Q: What does GFN1-xTB (tight binding) give for Pb1 Si6 Sn1 [R3m, no. 160] (biaxially strained by -0.5% in the (0001) plane)?
A: The volume is 24.5 Å³/atom.

Q: What does GGA-PBEsol give for Cu1 Ta1 [Pm-3m, no. 221]?
A: The volume is 14.6 Å³/atom.

Task: estimate the GGA-PBEsol result for Bi2 Hf4 K1 Na1 O12 [Pmm2, no. 25].
Answer: calculated smallest direct gap 3.494 eV

Task: estimate the PET-OMat-S (machine-learned potential) result for Ge1 Si1 W1 [Cm, no. 8] (+1.6% strain applied along the [001] axis).
Answer: volume 14.7 Å³/atom